{"compound": "CsIF", "space_group": "I4/mmm", "method": "hybrid DFT (HSE06)", "volume [Å³/atom]": 35}
{"compound": "MnPt2", "space_group": "Immm", "method": "hybrid DFT (HSE06)", "remark": "not the ground state", "volume [Å³/atom]": 15}
{"compound": "PbBe3TeSSe2", "space_group": "Cm", "method": "DFT (PBEsol)", "remark": "doubtful", "hole mass (harmonic mean over directions) [m_e]": 0.544}
{"compound": "MgZn4S3Te2", "space_group": "Imm2", "system": "+1% uniaxial strain along [100]", "method": "DFT (PBEsol)", "calculated smallest direct gap [eV]": 1.113}
{"compound": "ZrTaW8", "space_group": "P-1", "method": "DFT (r2SCAN)", "density [g/cm³]": 17.53, "mean distance to the nearest neighbour [Å]": 2.728, "lattice constant a [Å]": 5.317, "lattice constant b [Å]": 5.318, "lattice constant c [Å]": 6.979, "mean distance from the Zr site to its 8 nearest neighbours [Å]": 2.806}
{"compound": "Mg2Sc6CO", "space_group": "Fm-3m", "method": "WC", "volume [Å³/atom]": 18}
{"compound": "Sc3BiSeTe5", "space_group": "Cm", "system": "-1% biaxial strain in the (100) plane", "method": "r2SCAN+rVV10", "remark": "without LO-TO splitting", "top optical phonon [cm-1]": 264}
{"compound": "Sb4AlN5", "space_group": "R3m", "method": "r2SCAN+D3(BJ)", "volume [Å³/atom]": 18}
{"compound": "In3GaAs3Sb", "space_group": "Pm", "system": "on the lattice of In3GaP3Sb", "method": "DFT (r2SCAN)", "calculated band gap [eV]": 0.0}
{"compound": "ScTl2InCl6", "space_group": "R3", "system": "+1.5% uniaxial strain along [1-100]", "method": "DFT (PBEsol)", "remark": "without LO-TO splitting", "top optical phonon [cm-1]": 269}
{"compound": "ilmenite-type ZnGeO3", "space_group": "R-3", "method": "DFT-LDA", "volume [Å³/atom]": 10}
{"compound": "PtAu2Zn", "space_group": "P4mm", "method": "hybrid DFT (HSE06)", "remark": "doubtful: it includes the strain energy of another functional's geometry", "energy of formation [eV/atom]": -0.3}
{"compound": "CaYAgIn", "space_group": "F-43m", "method": "PET-MAD-S 1.6 (machine-learned potential)", "longitudinal speed of sound in a polycrystal [km/s]": 3.950, "transverse speed of sound in a polycrystal [km/s]": 2.209, "elastic Debye temperature [K]": 248.0}
{"compound": "spinel MgTi2O4", "method": "LDA+U", "density of states within about 0.4 eV of the Fermi level [states/eV per atom]": 0.549}
{"compound": "Ba2Pb2As2O", "space_group": "I4/mmm", "method": "DFT (PBEsol)", "elastic constant C33 [GPa]": 89.37, "elastic constant C44 [GPa]": 18.23, "Poisson's ratio (Hill average)": 0.268, "longitudinal speed of sound in a polycrystal [km/s]": 3.406, "transverse speed of sound in a polycrystal [km/s]": 1.916, "elastic Debye temperature [K]": 208.4}
{"compound": "AuAgIn2", "space_group": "Pm", "method": "SevenNet-0 (machine-learned potential)", "volume [Å³/atom]": 22}
{"compound": "RbNa2BN2", "space_group": "I4/mmm", "method": "DFT (PBEsol)", "remark": "without LO-TO splitting", "top optical phonon [cm-1]": 1655}
{"compound": "Hf2SnSe4Te2", "space_group": "P3m1", "method": "DFT (r2SCAN)", "density of states within about 0.2 eV of the Fermi level [states/eV per atom]": 0.141}
{"compound": "Cd3Hg2S4Se", "space_group": "R3m", "method": "DFT (r2SCAN)", "volume [Å³/atom]": 26}
{"compound": "MgHg2S3", "space_group": "Imm2", "method": "DFT (PBEsol)", "remark": "without LO-TO splitting", "top optical phonon [cm-1]": 344}
{"compound": "CsClF6", "space_group": "R-3", "method": "DFT (PBEsol)", "remark": "doubtful", "volume [Å³/atom]": 18}
{"compound": "LaAuCdSb2", "space_group": "P3m1", "method": "hybrid DFT (HSE06)", "elastic constant C13 [GPa]": 33.20, "elastic constant C33 [GPa]": 71.42, "elastic constant C44 [GPa]": 17.62, "Poisson's ratio (Hill average)": 0.295, "longitudinal speed of sound in a polycrystal [km/s]": 3.405, "transverse speed of sound in a polycrystal [km/s]": 1.835}
{"compound": "VZr2TiN4", "space_group": "Cmmm", "system": "on the lattice of HfZr2TiN4", "method": "DFT (PBEsol)", "calculated band gap [eV]": 0.0}
{"compound": "HfZrS2Se2", "space_group": "Cm", "system": "+2% uniaxial strain along [010]", "method": "HSE06+D3", "lattice constant a [Å]": 13.82, "lattice constant b [Å]": 3.772, "lattice constant c [Å]": 6.374, "density [g/cm³]": 5.513, "mean distance to the nearest neighbour [Å]": 2.579, "shortest distance from S to its first shell of neighbours [Å]": 2.523}